DFT results

According to r²SCAN, CaTlO6I [P312] has an incompressibility of 94 GPa.

According to LAK, WTa<sub>2</sub>Mo<sub>2</sub>C<sub>5</sub> [R3m, #160] (remark: doubtful: it includes the strain energy of another functional's geometry) has a heat of formation of -0.11 eV atom⁻¹.

According to optB88-vdW, HfTa<sub>3</sub>Nb<sub>2</sub>Ru<sub>6</sub> [P4mm, #99] (remark: doubtful: it includes the strain energy of another functional's geometry) has a heat of formation of -0.34 eV atom⁻¹.

At the HSE06 level, zinc oxide [P3m1, #156] ((0001) biaxial strain, ε = +2.4%) shows an optical reflectivity at a wavelength of 589 nm of 11.90 %, a RI at 589 nm of 2.053, a k at 589 nm of 0.000, a RI at 193 nm of 1.900 and a k at 193 nm of 0.360. In experiments on unstrained ZnO (wurtzite, P63mc), the refractive index is 2.029 (one of two listed values).